Simulation summary

Compound & Symmetry & System & Method & Remark & Relative energy taking the Cm atomic ordering with 33% unlike-species pairs as zero [meV atom⁻¹] \\
\hline
ordered SnS1.5Se0.5 & No. 8 & - & PBE+D3(BJ) & - & 4.834 \\
ordered SnS1.25Se0.75 & No. 8 & Cm chemical order, 46% hetero-pairs & PBEsol0 & doubtful: it includes the strain energy of another functional's geometry & -4.598 \\
SnSi3Ge4 & Cm & Cm order with 42% unlike pairs & DFT-PBE & - & -0.371 \\
Cd3HgZnSe5 & Cc & - & DFT-HSE06 & doubtful: it includes the strain energy of another functional's geometry & -3.223 \\
CdHgZn3Te5 & No. 9 & - & DFT-PBE & doubtful: it includes the strain energy of another functional's geometry & 0.114 \\